Relaxed structures from a DFT study of Se on Si's site at the Lomer edge dislocation in Si (Fd-3m)

They can include metastable forms and reference structures, such as a clean host or a free molecule. Learned potentials proposed many of the starting structures, and made any amorphous part.

The defect in the dipole's cell (SeSi559), relaxed in r2SCAN:
560
Lattice="19.118 -19.3038 -1.9265 19.1181 19.3038 1.9234 0 0 15.3992" pbc="T T T"
Si 19.21 -17.244 0.001
Si 21.224 -15.863 -0.001
Si 17.409 -15.826 0.007
Si 15.89 -11.685 -0.001
Si 19.627 -11.739 -0.001
Si 23.466 -11.732 -0.002
Si 12.124 -11.563 -0.001
Si 25.444 -10.369 0
Si 14.046 -10.298 -0.001
Si 17.778 -10.323 -0.001
Si 21.548 -10.345 -0.002
Si 8.275 -6.477 0
Si 12.111 -6.476 0
Si 15.817 -6.315 0
Si 19.514 -6.199 0
Si 23.374 -6.171 0.001
Si 27.315 -6.044 -0.012
Si 31.309 -6.044 -0.012
Si 10.193 -5.24 0
Si 6.494 -5.026 0
Si 13.892 -5.026 -0.001
Si 17.564 -4.817 -0.002
Si 21.371 -4.805 -0.002
Si 25.25 -4.734 -0.006
Si 33.373 -4.734 -0.006
Si 9.003 -1.245 0
Si 11.383 -1.246 0
Si 5.421 -0.764 0.001
Si 14.964 -0.763 0
Si 1.56 -0.705 0.002
Si 18.827 -0.705 0.001
Si 22.689 -0.661 0.003
Si 35.934 -0.66 0.001
Si 26.58 -0.51 0.011
Si 32.042 -0.511 0.011
Si 29.313 -4.666 0.055
Si 18.857 -18.591 1.924
Si 17.588 -14.477 1.93
Si 21.398 -14.493 1.924
Si 19.537 -13.101 1.927
Si 23.397 -13.132 1.924
Si 15.823 -12.998 1.923
Si 10.193 -9.018 1.925
Si 14.045 -9.015 1.925
Si 17.775 -8.989 1.925
Si 21.543 -8.956 1.924
Si 25.44 -8.932 1.923
Si 29.312 -8.915 1.918
Si 8.263 -7.751 1.925
Si 12.122 -7.751 1.925
Si 15.887 -7.627 1.925
Si 19.617 -7.565 1.925
Si 23.457 -7.569 1.925
Si 27.366 -7.478 1.924
Si 10.193 -3.994 1.924
Si 6.585 -3.724 1.925
Si 13.801 -3.724 1.924
Si 17.379 -3.46 1.924
Si 21.2 -3.435 1.924
Si 25.143 -3.339 1.921
Si 33.48 -3.339 1.921
Si 29.312 -3.085 1.894
Si 8.505 -2.478 1.924
Si 11.881 -2.479 1.925
Si 4.992 -2.098 1.925
Si 15.393 -2.097 1.924
Si 19.184 -2.05 1.924
Si 23.037 -2.016 1.923
Si 35.586 -2.016 1.922
Si 27.03 -1.884 1.908
Si 31.592 -1.885 1.908
Si 7.942 1.898 1.925
Si 12.443 1.898 1.925
Si 3.946 2.025 1.926
Si 16.44 2.025 1.925
Si 20.295 2.059 1.926
Si 24.071 2.119 1.938
Si 34.551 2.119 1.937
Si 27.622 2.461 1.91
Si 31.001 2.46 1.911
Si 10.193 3.115 1.925
Si 6.049 3.347 1.925
Si 14.336 3.346 1.925
Si 18.281 3.44 1.925
Si 22.095 3.478 1.933
Si 25.7 3.711 1.92
Si 32.922 3.712 1.92
Si 29.311 3.978 1.917
Si 8.256 7.488 1.925
Si 12.131 7.488 1.924
Si 16.038 7.571 1.925
Si 19.878 7.564 1.924
Si 23.614 7.618 1.923
Si 27.38 7.74 1.923
Si 10.193 8.931 1.925
Si 14.06 8.935 1.926
Si 17.956 8.958 1.925
Si 21.726 8.981 1.923
Si 25.458 9.005 1.923
Si 29.311 9.006 1.922
Si 23.687 12.989 1.924
Si 16.131 13.132 1.927
Si 19.989 13.104 1.926
Si 18.133 14.498 1.924
Si 21.94 14.487 1.924
Si 19.204 -17.247 3.848
Si 21.22 -15.865 3.848
Si 17.395 -15.84 3.848
Si 15.888 -11.686 3.849
Si 19.63 -11.734 3.849
Si 23.468 -11.729 3.848
Si 12.122 -11.566 3.849
Si 25.447 -10.364 3.849
Si 14.044 -10.3 3.849
Si 17.777 -10.324 3.849
Si 21.55 -10.342 3.849
Si 8.274 -6.476 3.85
Si 12.112 -6.475 3.849
Si 15.821 -6.313 3.849
Si 19.522 -6.196 3.848
Si 23.388 -6.164 3.847
Si 27.345 -6.024 3.843
Si 31.278 -6.024 3.843
Si 10.193 -5.24 3.849
Si 6.492 -5.025 3.849
Si 13.894 -5.026 3.849
Si 17.571 -4.817 3.848
Si 21.385 -4.806 3.848
Si 25.278 -4.735 3.846
Si 33.345 -4.736 3.846
Si 29.311 -4.562 3.831
Si 9.003 -1.245 3.849
Si 11.384 -1.246 3.85
Si 14.97 -0.764 3.849
Si 18.839 -0.708 3.849
Si 22.711 -0.665 3.849
Si 35.912 -0.664 3.848
Si 26.653 -0.543 3.845
Si 31.969 -0.543 3.845
Si 7.548 0.546 3.849
Si 12.837 0.546 3.849
Si 3.61 0.67 3.85
Si 16.776 0.671 3.849
Si 20.648 0.713 3.848
Si 24.517 0.77 3.848
Si 34.106 0.77 3.847
Si 28.12 1.239 3.843
Si 30.503 1.238 3.844
Si 10.193 4.577 3.85
Si 6.172 4.745 3.85
Si 14.214 4.745 3.85
Si 25.609 5.015 3.845
Si 33.013 5.015 3.845
Si 29.311 5.224 3.844
Si 23.681 6.305 3.848
Si 27.393 6.463 3.847
Si 31.23 6.464 3.846
Si 17.96 10.347 3.85
Si 21.729 10.315 3.85
Si 25.459 10.288 3.849
Si 23.617 11.677 3.849
Si 22.125 15.843 3.849
Si 18.304 15.869 3.849
Si 20.319 17.253 3.849
Si 5.415 -0.765 3.85
Si 1.547 -0.708 3.85
Si 18.106 4.811 3.85
Si 21.916 4.827 3.855
Si 8.232 6.041 3.85
Si 12.154 6.041 3.85
Si 16.107 6.17 3.851
Si 19.968 6.203 3.853
Si 14.065 10.37 3.85
Si 16.047 11.734 3.851
Si 19.887 11.738 3.85
Si 12.14 11.824 3.85
Si 18.857 -18.591 5.773
Si 17.587 -14.478 5.767
Si 21.398 -14.493 5.771
Si 19.536 -13.103 5.77
Si 23.398 -13.132 5.772
Si 15.822 -12.999 5.774
Si 10.193 -9.017 5.774
Si 14.046 -9.015 5.773
Si 17.778 -8.987 5.773
Si 21.548 -8.952 5.773
Si 25.447 -8.925 5.772
Si 29.311 -8.915 5.772
Si 8.262 -7.751 5.774
Si 12.123 -7.75 5.774
Si 15.888 -7.626 5.773
Si 19.62 -7.563 5.773
Si 23.464 -7.565 5.773
Si 27.374 -7.471 5.772
Si 10.193 -3.994 5.774
Si 6.584 -3.724 5.774
Si 13.802 -3.724 5.774
Si 17.382 -3.46 5.773
Si 21.206 -3.435 5.773
Si 25.153 -3.338 5.772
Si 33.469 -3.339 5.772
Si 29.311 -3.098 5.772
Si 8.505 -2.478 5.774
Si 11.881 -2.479 5.774
Si 4.99 -2.099 5.774
Si 15.396 -2.098 5.773
Si 19.189 -2.052 5.773
Si 23.046 -2.019 5.773
Si 35.576 -2.018 5.772
Si 27.047 -1.889 5.772
Si 31.575 -1.89 5.772
Si 7.941 1.898 5.774
Si 12.445 1.897 5.774
Si 3.943 2.024 5.774
Si 16.444 2.024 5.774
Si 20.302 2.056 5.773
Si 24.096 2.101 5.773
Si 34.526 2.101 5.771
Si 27.621 2.469 5.772
Si 31.001 2.469 5.772
Si 10.193 3.115 5.774
Si 6.047 3.346 5.774
Si 14.338 3.346 5.774
Si 18.285 3.438 5.774
Si 22.11 3.464 5.773
Si 25.7 3.717 5.772
Si 32.922 3.717 5.772
Si 29.311 3.983 5.772
Si 8.258 7.492 5.773
Si 12.129 7.492 5.773
Si 16.036 7.573 5.775
Si 19.873 7.57 5.774
Si 23.616 7.617 5.773
Si 27.382 7.737 5.773
Si 10.193 8.938 5.773
Si 14.058 8.939 5.776
Si 17.953 8.961 5.775
Si 21.727 8.98 5.774
Si 25.459 9.003 5.773
Si 29.311 9.005 5.773
Si 23.683 12.991 5.773
Si 16.117 13.139 5.774
Si 19.981 13.107 5.774
Si 18.119 14.498 5.774
Si 21.933 14.486 5.773
Si 19.21 -17.244 7.695
Si 21.224 -15.863 7.696
Si 17.408 -15.827 7.69
Si 15.89 -11.686 7.698
Si 19.627 -11.74 7.696
Si 23.468 -11.73 7.696
Si 12.124 -11.564 7.698
Si 25.446 -10.365 7.695
Si 14.046 -10.299 7.698
Si 17.778 -10.324 7.697
Si 21.548 -10.345 7.696
Si 8.274 -6.476 7.699
Si 12.112 -6.475 7.698
Si 15.821 -6.314 7.698
Si 19.522 -6.196 7.697
Si 23.388 -6.164 7.697
Si 27.345 -6.024 7.702
Si 31.278 -6.024 7.701
Si 10.193 -5.24 7.699
Si 6.492 -5.025 7.699
Si 13.894 -5.026 7.698
Si 17.57 -4.817 7.698
Si 21.384 -4.806 7.698
Si 25.278 -4.735 7.698
Si 33.344 -4.736 7.698
Si 29.311 -4.562 7.713
Si 9.003 -1.245 7.698
Si 11.384 -1.246 7.699
Si 5.415 -0.765 7.699
Si 14.97 -0.764 7.698
Si 1.547 -0.708 7.699
Si 18.839 -0.708 7.697
Si 22.711 -0.665 7.697
Si 35.912 -0.665 7.695
Si 26.653 -0.543 7.7
Si 31.969 -0.543 7.7
Si 7.548 0.546 7.699
Si 12.837 0.546 7.698
Si 3.61 0.67 7.699
Si 16.776 0.671 7.698
Si 20.648 0.713 7.698
Si 24.516 0.77 7.697
Si 34.106 0.77 7.696
Si 28.119 1.238 7.701
Si 30.503 1.238 7.701
Si 10.193 4.578 7.698
Si 6.173 4.746 7.698
Si 14.213 4.746 7.698
Si 18.107 4.809 7.698
Si 21.915 4.827 7.691
Si 25.61 5.014 7.7
Si 33.013 5.015 7.699
Si 29.311 5.224 7.701
Si 8.233 6.043 7.698
Si 12.153 6.043 7.698
Si 16.107 6.169 7.698
Si 19.968 6.202 7.695
Si 23.682 6.304 7.698
Si 27.393 6.463 7.699
Si 31.229 6.463 7.698
Si 21.726 10.317 7.698
Si 25.458 10.289 7.697
Si 14.058 10.378 7.699
Si 17.956 10.35 7.699
Si 16.04 11.738 7.699
Si 19.883 11.74 7.698
Si 23.616 11.677 7.697
Si 12.13 11.832 7.699
Si 22.122 15.843 7.698
Si 18.298 15.869 7.698
Si 20.314 17.252 7.698
Si 18.87 -18.587 9.621
Si 17.585 -14.481 9.622
Si 21.398 -14.494 9.621
Si 19.535 -13.104 9.622
Si 23.397 -13.133 9.621
Si 15.824 -12.998 9.623
Si 10.193 -9.018 9.623
Si 14.045 -9.015 9.622
Si 17.776 -8.989 9.622
Si 21.543 -8.957 9.62
Si 25.44 -8.933 9.621
Si 29.311 -8.916 9.626
Si 8.263 -7.751 9.623
Si 12.122 -7.751 9.623
Si 15.887 -7.627 9.622
Si 19.617 -7.565 9.621
Si 23.457 -7.57 9.619
Si 27.365 -7.479 9.62
Si 10.193 -3.994 9.623
Si 6.585 -3.724 9.623
Si 13.801 -3.724 9.623
Si 17.379 -3.46 9.622
Si 21.2 -3.435 9.622
Si 25.143 -3.339 9.624
Si 33.48 -3.339 9.623
Si 8.505 -2.478 9.623
Si 11.881 -2.479 9.623
Si 4.992 -2.098 9.624
Si 15.393 -2.097 9.623
Si 19.184 -2.051 9.622
Si 23.037 -2.016 9.623
Si 35.585 -2.016 9.621
Si 27.03 -1.884 9.637
Si 31.592 -1.885 9.637
Si 7.943 1.898 9.623
Si 12.443 1.898 9.623
Si 3.947 2.025 9.623
Si 16.44 2.025 9.621
Si 20.295 2.059 9.621
Si 24.071 2.119 9.608
Si 34.55 2.118 9.607
Si 27.622 2.46 9.634
Si 31 2.46 9.634
Si 10.193 3.115 9.623
Si 6.049 3.347 9.622
Si 14.336 3.347 9.622
Si 18.281 3.439 9.622
Si 22.095 3.478 9.614
Si 25.7 3.711 9.625
Si 32.922 3.712 9.624
Si 29.311 3.977 9.628
Si 8.257 7.491 9.624
Si 12.129 7.491 9.624
Si 16.037 7.572 9.622
Si 19.877 7.564 9.622
Si 23.614 7.618 9.622
Si 27.38 7.74 9.622
Si 10.193 8.938 9.624
Si 14.058 8.938 9.621
Si 17.956 8.957 9.622
Si 21.726 8.98 9.622
Si 25.458 9.004 9.622
Si 29.311 9.006 9.622
Si 23.683 12.99 9.622
Si 16.116 13.139 9.624
Si 19.981 13.107 9.623
Si 18.119 14.498 9.623
Si 21.933 14.486 9.623
Si 29.311 -3.085 9.65
Si 19.209 -17.245 11.548
Si 21.223 -15.863 11.547
Si 17.401 -15.836 11.548
Si 15.89 -11.685 11.548
Si 19.627 -11.739 11.547
Si 23.466 -11.732 11.546
Si 12.124 -11.563 11.548
Si 25.444 -10.369 11.545
Si 14.046 -10.298 11.548
Si 17.778 -10.323 11.548
Si 21.548 -10.345 11.547
Si 8.274 -6.477 11.548
Si 12.111 -6.476 11.548
Si 15.817 -6.315 11.547
Si 19.514 -6.199 11.545
Si 23.373 -6.172 11.544
Si 10.193 -5.24 11.548
Si 6.494 -5.025 11.548
Si 13.892 -5.026 11.548
Si 17.564 -4.817 11.547
Si 21.371 -4.806 11.547
Si 29.312 -4.667 11.489
Si 9.003 -1.245 11.548
Si 11.383 -1.246 11.548
Si 5.421 -0.764 11.548
Si 14.964 -0.763 11.547
Si 1.56 -0.705 11.547
Si 18.826 -0.705 11.545
Si 22.689 -0.661 11.544
Si 35.934 -0.66 11.541
Si 26.579 -0.509 11.534
Si 32.041 -0.512 11.535
Si 7.551 0.547 11.548
Si 12.834 0.547 11.548
Si 3.617 0.672 11.548
Si 16.769 0.673 11.546
Si 20.635 0.715 11.546
Si 24.479 0.795 11.526
Si 34.143 0.794 11.526
Si 10.193 4.577 11.548
Si 6.172 4.745 11.548
Si 14.214 4.744 11.548
Si 18.106 4.81 11.547
Si 21.919 4.822 11.547
Si 25.607 5.016 11.547
Si 33.015 5.016 11.547
Si 29.311 5.23 11.548
Si 8.232 6.041 11.547
Si 12.154 6.041 11.548
Si 16.106 6.17 11.547
Si 19.97 6.199 11.548
Si 23.68 6.306 11.547
Si 27.391 6.465 11.547
Si 31.232 6.465 11.547
Si 17.961 10.346 11.547
Si 21.728 10.315 11.546
Si 25.459 10.288 11.547
Si 14.065 10.37 11.547
Si 16.047 11.733 11.546
Si 19.886 11.738 11.546
Si 23.617 11.677 11.546
Si 12.139 11.824 11.547
Si 22.125 15.843 11.547
Si 18.304 15.869 11.548
Si 20.319 17.253 11.547
Si 27.315 -6.044 11.556
Si 31.309 -6.045 11.556
Si 25.25 -4.734 11.55
Si 33.373 -4.734 11.55
Si 28.117 1.218 11.559
Si 30.506 1.218 11.56
Si 18.87 -18.587 13.475
Si 17.585 -14.481 13.473
Si 21.398 -14.494 13.473
Si 19.534 -13.104 13.472
Si 23.397 -13.133 13.472
Si 15.824 -12.998 13.473
Si 10.193 -9.017 13.473
Si 14.045 -9.015 13.473
Si 17.776 -8.988 13.473
Si 21.543 -8.956 13.472
Si 25.435 -8.938 13.472
Si 29.312 -8.927 13.472
Si 8.263 -7.751 13.474
Si 12.123 -7.75 13.473
Si 15.887 -7.626 13.473
Si 19.617 -7.563 13.472
Si 23.457 -7.568 13.472
Si 27.363 -7.495 13.472
Si 10.193 -3.995 13.473
Si 6.593 -3.726 13.474
Si 13.793 -3.726 13.473
Si 17.354 -3.462 13.473
Si 21.139 -3.44 13.472
Si 24.992 -3.351 13.472
Si 33.63 -3.348 13.471
Se 29.314 -3.157 13.471
Si 8.509 -2.478 13.473
Si 11.877 -2.479 13.474
Si 5.006 -2.097 13.474
Si 15.379 -2.097 13.473
Si 19.148 -2.048 13.473
Si 22.954 -2.021 13.473
Si 35.67 -2.019 13.471
Si 26.721 -1.814 13.471
Si 31.9 -1.816 13.473
Si 7.942 1.898 13.473
Si 12.443 1.898 13.473
Si 3.946 2.025 13.474
Si 16.44 2.025 13.473
Si 20.296 2.059 13.473
Si 24.085 2.107 13.473
Si 34.538 2.108 13.471
Si 27.623 2.469 13.472
Si 31 2.468 13.472
Si 10.193 3.115 13.473
Si 6.049 3.347 13.473
Si 14.337 3.346 13.473
Si 18.281 3.441 13.473
Si 22.104 3.467 13.473
Si 25.699 3.714 13.472
Si 32.924 3.715 13.472
Si 29.312 3.984 13.472
Si 8.256 7.488 13.473
Si 12.13 7.487 13.473
Si 16.038 7.571 13.473
Si 19.877 7.565 13.473
Si 23.614 7.618 13.472
Si 27.38 7.74 13.472
Si 10.193 8.93 13.472
Si 14.06 8.934 13.472
Si 17.956 8.958 13.473
Si 21.726 8.981 13.472
Si 25.458 9.005 13.472
Si 29.311 9.006 13.472
Si 23.687 12.989 13.471
Si 16.131 13.131 13.47
Si 19.989 13.105 13.471
Si 18.133 14.498 13.473
Si 21.939 14.487 13.473
Si 7.551 0.547 15.399
Si 12.834 0.547 15.399
Si 3.617 0.672 15.4
Si 16.769 0.673 15.399
Si 20.634 0.716 15.399
Si 24.479 0.795 15.419
Si 34.144 0.796 15.417
Si 28.117 1.218 15.384
Si 30.506 1.218 15.385
Si 10.193 4.576 15.399
Si 6.172 4.744 15.399
Si 14.214 4.744 15.399
Si 18.106 4.81 15.399
Si 21.919 4.822 15.399
Si 25.607 5.016 15.397
Si 33.015 5.016 15.397
Si 29.311 5.23 15.396
Si 8.232 6.04 15.399
Si 12.154 6.04 15.399
Si 16.107 6.17 15.399
Si 19.97 6.199 15.398
Si 23.68 6.306 15.397
Si 27.391 6.465 15.397
Si 31.232 6.466 15.397
Si 17.962 10.347 15.398
Si 21.728 10.317 15.397
Si 25.459 10.289 15.397
Si 14.069 10.365 15.398
Si 16.047 11.735 15.399
Si 19.886 11.74 15.398
Si 23.617 11.678 15.397
Si 12.141 11.808 15.398
Si 22.149 15.841 15.398
Si 18.366 15.863 15.398
Si 20.355 17.255 15.398
